Calculations on IrAlS (space group Pmn21) with GGA-PBEsol yield a formation energy per atom of -0.56 eV per atom.

Calculations on LaAuMn2 (space group R3m) with AM05 (remark: not the ground state; doubtful: it includes the strain energy of another functional's geometry) yield a formation energy per atom of 0.21 eV per atom.

Calculations on Hf4Pt3NiGe4 (space group R3m) with GGA-PBEsol yield a formation energy per atom of -0.92 eV per atom.

With r2SCAN meta-GGA, we obtain for K2NaSbO4 (space group I-4) a formation energy per atom of -1.74 eV per atom.

With optPBE-vdW, we obtain for MoFe4 (space group I4/m) a formation energy per atom of 0.03 eV per atom.

With HSE06 hybrid DFT, we obtain for WMo2Ni (space group I4/mmm) a formation energy per atom of 0.34 eV per atom.

With HSE06 hybrid DFT, we obtain for AuInSe4 (space group C2/m) (remark: doubtful: it relaxed to a cell whose proportions differ from the given one's by over 8%) a formation energy per atom of -0.17 eV per atom.

Calculations on Hg3SeTe2 (space group Pmm2) with vdW-DF3-opt2 (remark: doubtful: it includes the strain energy of another functional's geometry) yield a formation energy per atom of -0.08 eV per atom.

Calculations on ordered LaAl0.75Ga0.25 (space group Cm) with GGA-PBEsol yield a formation energy per atom of -0.38 eV per atom.

With TPSS, we obtain for Ag2SnSe3 (space group Imm2) (remark: doubtful: it includes the strain energy of another functional's geometry) a formation energy per atom of -0.19 eV per atom.

With HSE06 hybrid DFT, we obtain for Cd3Ga3As3SeS2 (space group Cm) a formation energy per atom of -0.60 eV per atom.

Calculations on Y3Ir2Au (space group P4/mmm) with TM yield a formation energy per atom of -0.73 eV per atom.

With r2SCAN meta-GGA, we obtain for Si3As4 (space group Fd-3m) a formation energy per atom of 0.14 eV per atom.

With r²SCAN+rVV10, we obtain for Zr6Ti4MgAg (space group I4/mmm) a formation energy per atom of 0.02 eV per atom.

With WC, we obtain for LiNaAl2S4 (space group I-4) a formation energy per atom of -1.29 eV per atom.

With rVV10, we obtain for BiSb3P4Te4 (space group P1) a formation energy per atom of 0.11 eV per atom.